| compound | symmetry | case | functional | remark | result |
|---|---|---|---|---|---|
| Ga6N4PAs | P3m1 | neutral Ga vacancy (site 1 of 6), 36-atom cell | PBEsol+D3(BJ) | doubtful: the moment doesn't fit the electron count, so bands are partly filled on this k-mesh | total spin moment m_s of the cell 1.606 μ_B; largest local spin magnetic moment μ_spin 0.176 μ_B |
| Mg3BN3 | P4/mmm | Cu substituting for B, 1 in 8 | r2SCAN+rVV10 | - | total spin moment m_s of the cell 2 μ_B; largest local spin magnetic moment μ_spin 0.218 μ_B |
| cubic Cl6MnRb2 | #225 | iodine substituting for chlorine (I_Cl), 1 in 24 | vdW-DF-cx | - | total spin moment m_s of the cell 12 μ_B; largest local spin magnetic moment μ_spin 2.927 μ_B |
| hexagonal Hf2N2Se | #194 | silicon substituting for nitrogen (Si_N), 1 in 16 | PBEsol | doubtful | total spin moment m_s of the cell 0.237 μ_B; largest local spin magnetic moment μ_spin 0.039 μ_B |
| cubic Co4NbNi | #216 | neutral niobium on the nickel site (Nb_Ni), 24-atom cell | AM05 | doubtful | total spin moment m_s of the cell 12.62 μ_B |
| hexagonal AsFrZn | #194 | indium substituting for zinc (In_Zn), 1 in 8 | optPBE-vdW | doubtful | total spin moment m_s of the cell 0.112 μ_B; largest local spin magnetic moment μ_spin 0.015 μ_B |
| alpha-alumina | #167 | gold substituting for aluminum (Au_Al), 1 in 16 | LDA+U | - | total spin moment m_s of the cell 2 μ_B; largest local spin magnetic moment μ_spin 0.842 μ_B |
| orthorhombic Au4S3Tl2 | #59 | nickel substituting for gold (Ni_Au) (site 2 of 2), 1 in 16 | r2SCAN | - | total spin moment m_s of the cell 1 μ_B; largest local spin magnetic moment μ_spin 0.801 μ_B |
| tetragonal IrNiO6Sr2 | #87 | lutetium substituting for strontium (Lu_Sr), 1 in 8 | r2SCAN | doubtful | total spin moment m_s of the cell 19 μ_B |
| Ga2Al3N5 | R3m | neutral N vacancy (site 1 of 5), 40-atom cell | PBEsol | doubtful | total spin moment m_s of the cell 0.125 μ_B; largest local spin magnetic moment μ_spin 0.008 μ_B |
| monoclinic Ba2F4O3W | #9 | hydrogen substituting for oxygen (H_O) (site 2 of 3), 1 in 12 | r2SCAN | - | total spin moment m_s of the cell 1 μ_B; largest local spin magnetic moment μ_spin 0.372 μ_B |
| monoclinic ordered Cd0.5Hg0.5S0.5Se0.5 | #8 | arsenic substituting for sulfur (As_S) (site 1 of 4), 1 in 8 | r2SCAN | doubtful | total spin moment m_s of the cell 0.437 μ_B; largest local spin magnetic moment μ_spin 0.126 μ_B |
| monoclinic CaI6Mn2 | #12 | - | r2SCAN+rVV10 | - | total spin moment m_s of the cell 30 μ_B; largest local spin magnetic moment μ_spin 4.647 μ_B |
| rhombohedral CoO6Sc2Sn | #146 | neutral scandium on the cobalt site (Sc_Co), 40-atom cell | r2SCAN+rVV10 | - | total spin moment m_s of the cell 8 μ_B; largest local spin magnetic moment μ_spin 2.412 μ_B |
| ilmenite nickel titanate | #148 | selenium substituting for titanium (Se_Ti), 1 in 8 | LDA+U | not the ground state | total spin moment m_s of the cell 16 μ_B; largest local spin magnetic moment μ_spin 1.721 μ_B |
| α-NiMoO4 | C2/m | Se substituting for Mo (site 2 of 2), 1 in 4 | r2SCAN | - | total spin moment m_s of the cell 8 μ_B; largest local spin magnetic moment μ_spin 1.689 μ_B |
| 2H-molybdenum ditelluride | #194 | aluminum substituting for molybdenum (Al_Mo), 1 in 8 | r2SCAN | doubtful: the moment doesn't fit the electron count, so bands are partly filled on this k-mesh | total spin moment m_s of the cell 2.75 μ_B; largest local spin magnetic moment μ_spin 0.708 μ_B |
| HP2-SiS2 | P21/c | Cu substituting for Si (site 2 of 3), 1 in 12 | r2SCAN | doubtful | total spin moment m_s of the cell 0.111 μ_B; largest local spin magnetic moment μ_spin 0.031 μ_B |
| Na2Ti6O13 | C2/m | neutral O vacancy (site 2 of 7), 42-atom cell | r2SCAN+D3(BJ)-ATM | - | total spin moment m_s of the cell 2 μ_B; largest local spin magnetic moment μ_spin 0.371 μ_B |
| monoclinic CdMg2Se3 | #9 | arsenic substituting for selenium (As_Se) (site 3 of 3), 5.56% As | r2SCAN+D3(BJ) | - | total spin moment m_s of the cell 1 μ_B; largest local spin magnetic moment μ_spin 0.321 μ_B |
| Ba2LaTaO6 | C2/m | Rb substituting for Ba, 12.5% Rb | PBEsol | - | total spin moment m_s of the cell 0.996 μ_B; largest local spin magnetic moment μ_spin 0.063 μ_B |
| triclinic B2CuO6Sn | #2 | neutral boron vacancy defect (v_B), 30-atom cell | r2SCAN | - | total spin moment m_s of the cell 2 μ_B; largest local spin magnetic moment μ_spin 0.924 μ_B |
| LiCu2TaSe4 | P-42m | W substituting for Ta, 1 in 4 | SCAN | - | total spin moment m_s of the cell 1 μ_B; largest local spin magnetic moment μ_spin 0.628 μ_B |
| monoclinic CoI4Rb2 | #11 | neutral native cobalt interstitial (Co_i), 28-atom cell | PBEsol | - | total spin moment m_s of the cell 13 μ_B; largest local spin magnetic moment μ_spin 2.196 μ_B |